compound; space group; case; theory; remark; result
In2Ga2AlN5; Cm, #8; neutral point defect O(i), 30-atom supercell, elemental reference states; vdW-DF-cx; doubtful: it includes the strain energy of another functional's geometry; defect formation energy 0.63 eV
V2CoGa; P4/mmm; Al substituting for Co, 1 in 8; r²SCAN; -; substitution energy -2.10 eV
InSb2Se; P-1; (010) surface, 13.9 Å film; HSE06; -; calculated energy band gap 1.32 eV
(010) Ru2Co3Ni2 surface; Cm, #8; 5.3 Å thick film; PBEsol; -; "nearest-neighbor distance averaged over all atoms 2.437 Å; slab thickness d between the centres of the outermost atoms 3.548 Å; shortest nearest-neighbor distance 2.408 Å"
Sc2InN3; P2/m, #10; neutral point defect v(In), 24-atom supercell; OFR2; doubtful: the moment doesn't fit the electron count, so bands are partly filled on this k-mesh; "calculated max. energy gap near EF 0.645 eV; calculated HOMO-LUMO energy gap ΔEHL 0.000 eV"
ZrPdZn11; P-1; neutral Zn vacancy (next to 10 Zn), 26-atom cell; r2SCAN+D3(BJ)-ATM; -; density of electronic states g(E) within roughly 0.4 eV on either side of the Fermi level 0.340 states/eV per atom
RhPdBi4; P4/mmm; -; r2SCAN+SOC; -; volume per atom 25.9 Å3/atom
ordered SnS0.5Se1.5; Cm, #8; -; rVV10; -; formation energy -0.34 eV/atom
Ti4SnBiN2; P-6m2, #187; -; HSE06; -; density of electronic states g(E) within roughly 0.4 eV on either side of the Fermi level 0.431 states/eV per atom
Cu8P; I4/mmm; (100) surface, 7.6 Å film; r²SCAN; -; surface energy σ 1.50 J m-2
(010) BaMg2S3 surface; Immm, #71; 5.2 Å thick film; r²SCAN; -; ionisation energy 5.58 eV
BaGaSbF; P4/nmm, #129; -; r²SCAN; -; formation energy -1.91 eV/atom
SrPd4Bi2; P42/mnm, #136; -; r²SCAN; -; volume per atom 21.4 Å3/atom
Rh3Pt5; C2, #5; -; AM05; -; density of electronic states g(E) within roughly 0.4 eV on either side of the Fermi level 1.609 states/eV per atom
PtPdSi; P4/nmm; -; rev-vdW-DF2; -; density of electronic states g(E) within roughly 0.4 eV on either side of the Fermi level 0.222 states/eV per atom
Y2PtZn5; P21/m, #11; neutral point defect v(Zn) (7-fold site), 32-atom supercell; r²SCAN; -; density of electronic states g(E) within roughly 0.4 eV on either side of the Fermi level 0.493 states/eV per atom